## Fr2Pd3S4 (#69)
r2SCAN+rVV10 shifted to the HSE06 gap results
calculated absorption onset relative to the band gap: 0.15 eV
lowest photon energy with direct absorption coefficient α_dir ≥ 10 μm⁻¹: 2.76 eV
direct contribution to the absorption coefficient at 589 nm: 0.00 per μm
ideal solar cell efficiency for a 0.5 μm thick absorber with direct absorption only: 11.3 %

## VNi4P16 (#15)
DFT-r2SCAN results
stiffness matrix element C11: 278 GPa
stiffness matrix element C12: 69.3 GPa
stiffness matrix element C13: 61.0 GPa
stiffness matrix element C22: 238 GPa
stiffness matrix element C23: 60.1 GPa
stiffness matrix element C33: 275 GPa